Computed values

According to RPBE on r²SCAN geometries, Re in an interstitial position (Re_i) in Ta4N3 in I4/mmm (vacancy-ordered rock-salt structure) (remark: not checked against measurements) has a solution energy of Re relative to bulk Re of 7.87 eV.

At the optB88-vdW//rev-vdW-DF2 level, the reaction TiCpCl3* → TiCl3* + (Cp)* on Si/Ti-terminated C54-TiSi2(131) (axes a < b < c) (remark: the same calculation in rev-vdW-DF2 missed its lab check; it probably has a faster way to split; DFT didn't follow the whole path) shows a transition-state energy relative to the adsorbed reactant of 1.12 eV and an E_a,app (from the gas-phase reactant) of -1.74 eV.

According to r²SCAN ΔSCF, an Al–Cl defect pair (AlZr–ClO) in monoclinic zirconium dioxide (charge 0, on the O site with 3 Zr at 2.05 to 2.16 Å, atom: Al with 5 O at 1.81 to 2.03 Å and 1 Cl at 2.30 Å, part of the defect) (remark: such values missed their lab check, which had only other elements) has an Al 2p core-level shift with respect to Al_Zr in the -1 charge state of -0.04 eV, an Al 2p initial-state CLS vs. Al_Zr (q = -1) of -0.01 eV and a final-state screening term in ΔE_B(Al 2p) relative to Al_Zr(q = -1) of -0.03 eV.

At the r²SCAN+rVV10 level, a 6-atom Mn cluster on TiN(111) capped by 1 ML O occupying the N sites of the following layer (unreacted with the surface) (remark: this method missed its lab check; a larger cell may hold a lower, longer shape; an idealized termination) shows a heaped or upright minus flat-lying energy difference of 0.09 eV.

At the optB88-vdW//rev-vdW-DF2 level, the reaction Ni(CH2CHCH2)(Cp)* + H* → Ni(Cp)* + CH3CHCH2* on Ni/Si-terminated NiSi(010) (axes b < a < c) (remark: this method puts whole depositions too far uphill) shows a reaction energy relative to isolated adsorbed species, without coadsorbate interactions of -1.75 eV.

According to harmonic transition-state theory on rev-vdW-DF2, the reaction Ru(cymene)(tmm)* → Ru(tmm)* + cymene* on Ru(0001) precovered with 5.0 H per nm² (1.59 nm² cell, cymene: p-cymene, tmm: trimethylenemethane) (remark: this method missed its lab check on clean surfaces' barriers; the search may have missed a lower arrangement of the layer; the saddle is mainly another motion than the bond's breaking; may be too fast, as any rise to the separated fragments isn't counted) has a log10 k_fwd (s⁻¹) at 200 °C of 3.6, a log10 k_fwd (s⁻¹) at 300 °C of 5.2 and a log10 k_fwd (s⁻¹) at 400 °C of 6.3.

At the DD-PBE0 on HSE06 geometries level, Nb on Hf's site next to Zr on Hf's site in monoclinic HfO2 in P21/c (charge 0, spin 1/2, about C1 symmetry, nucleus: Hf with 7 O at 2.04 to 2.26 Å, 3.29 Å from the atom with the most spin) shows a net spin within the atom's Voronoi cell of 0.001 electrons.

According to RPBE, the C54 TiSi2(001)/wurtzite AlN(000-1) (N-terminated) coincidence interface with Ti at a substitutional Si site (0.79 nm² per antisite atom, 4:9 coincidence of surface unit cells, 0.1° in-plane rotation, strain in AlN of 2.5% and 1.9%, a-axis shortest and c-axis longest) (remark: the same calculation in r2SCAN missed its lab check; an idealized interface, with no sites tried inside the AlN; the conductor would break within itself first; the fracture surfaces are metastable) has a negative of the Rice–Wang embrittling potency for an antisite atom on the TiSi2 fracture surface of 0.39 eV.

At the RPBE level, a single Hf adatom on Fe(100) shows a ΔE for adatom–surface atom exchange of -0.708 eV.

At the RPBE at r²SCAN's lattice level, a P–Ti defect pair (PSi–TiSi) in 4H-silicon carbide (4H, q = +1, C1 defect symmetry) shows a ⟨d(P–C)⟩ over 4 C neighbors of the defect P of 1.814 Å.

According to r2SCAN, As-site Ge at the 30° Ga-core Shockley partial in gallium(III) arsenide in F-43m (Burgers vector 1/6⟨112⟩, line along ⟨110⟩, glide plane (111), core structure: glide set, with its core atoms paired along the line, one defect per 16.0 Å of line) (remark: this method missed its lab check in Si; includes the potential of a charged line, which depends on the cell) has a binding energy to the dislocation (positive = attractive) at a Fermi level 0.18 eV above the VBM of 0.58 eV and a binding energy to the dislocation (positive = attractive) at a Fermi level 0.88 eV above the VBM of 0.06 eV.

At the r2SCAN level, a Zn atom (bonded to 3 O; to 4 O without the defect; 2.37 Å from the defect) at an O vacancy (charge 0; the missing O was bonded to 1 In and 3 Zn; nearest metals Zn at 1.5 Å, Zn at 2.0 Å, Zn at 2.4 Å, In at 2.5 Å and Zn at 3.1 Å) in indium zinc oxide (amorphous, 1 In per 5 Zn) (remark: such values missed their lab check; a learned potential made the glass) shows a C_Q(⁶⁷Zn) of 38.8 MHz and a η (EFG) of 0.46.